Calculated properties

Crystal  Symmetry  Theory  Result
Sr2CuAu3Zn4  P-4m2, no. 115  DFT (r2SCAN)  unscreened intraband plasma energy 5.41 eV; lowest principal unscreened plasma frequency 4.30 eV; lowest bulk plasmon energy 8.78 eV; plasmonic figure of merit −ε′/ε″ at 633 nm 1.0; solar absorptance αs (opaque) 27 %; daylight transmittance of a 10 nm film 29 %
Sc4Ag2InGa  R-3m, no. 166  DFT (r2SCAN)  Sc 3d PDOS per atom integrated over occupied states 1.8; mean energy of the filled scandium 3d states measured from the Fermi level -1.80 eV; Ag 4d PDOS per atom integrated over occupied states 9.7; mean energy of the filled silver 4d states measured from the Fermi level -5.34 eV; In 5s PDOS per atom integrated over occupied states 1.3; mean energy of the filled indium 5s states measured from the Fermi level -6.09 eV
V2RuRh9  P4/mmm, no. 123  DFT (r2SCAN)  Ru quadrupolar coupling magnitude 10.9 MHz; highest nuclear quadrupole resonance frequency of ruthenium 3.27 MHz
Zr4N3  I4/mmm, no. 139  DFT (r2SCAN)  interband contribution to ε2 at 0.5 eV 51; interband contribution to ε2 at 0.75 eV 46; interband contribution to ε2 at 1 eV 42; interband contribution to ε2 at 1.25 eV 28; interband contribution to ε2 at 1.5 eV 22; interband contribution to ε2 at 2 eV 14